H_i in a-InGaZnO₄ (quench rate 270 K/ps), mean across sites | HISS (remark: a learned potential made the glass; not checked against measurements; in r2SCAN it would probably ionise first at some sites) | lowest single-hop barrier (charge -1, H moves among the metals): 0.89 eV